Computed values

H at the coincidence interface of Mo(110) with bcc Ta(110), one solute atom per 0.63 nm², matched at 9:8 surface cells, rotated by 19.5°, Ta strained by 1.1% and 1.1% by r2SCAN meta-GGA (remark: not checked against measurements; an idealized interface, with no sites tried inside the Ta; an atom of the conductor has entered the other material) => free-surface segregation energy from an interstitial site in bulk Mo (negative if bound) (solute on the Ta fracture surface) -1.75 eV
O segregant at the N-terminated Mo(110)/WC-type TaN(0001) coincidence interface, 1 solute per 1.05 nm², 15:14 surface unit cell match, twist angle 0.4°, TaN strain 1.4% and -0.7% by r2SCAN meta-GGA (remark: not checked against measurements; an idealized interface, with no sites tried inside the TaN; the fracture surfaces are metastable; the host has moments that may be an artifact) => energy to move a solute from an interstitial site in bulk Mo to the Mo fracture surface (negative if bound) -4.68 eV
C at the Mo(110)/TiN(111) coincidence interface with Ti-terminated TiN, 1 solute per 0.98 nm², 14:13 surface unit cell match, twist angle 0.8°, TiN strain 0.2% and -2.7% by r2SCAN meta-GGA (remark: not checked against measurements; an idealized interface, with no sites tried inside the TiN) => energy to move a solute from an interstitial site in bulk Mo to the Mo fracture surface (negative if bound) -1.58 eV
O at the coincidence interface of Mo(110) with O-terminated α-quartz SiO2(0001), 1 solute per 1.19 nm², 17:6 surface unit cell match, twist angle 4.7°, SiO$_2$ strain -0.9% and -4.3% by r2SCAN meta-GGA (remark: not checked against measurements; an idealized interface, with no sites tried inside the SiO2; the partner has distorted; the conductor would break within itself first; the fracture surfaces are metastable; the bare oxygen-rich face may have a lower form) => energy to move a solute from an interstitial site in bulk Mo to the Mo fracture surface (negative if bound) -4.71 eV
C-decorated bcc Mo Σ3(110) twist GB, area per solute atom of 0.84 nm² by r2SCAN meta-GGA (remark: not checked against measurements) => solute segregation energy at the fracture surface, lowest-energy site of both surfaces, relative to an interstitial site in bulk Mo (negative means attraction to the surface) -1.70 eV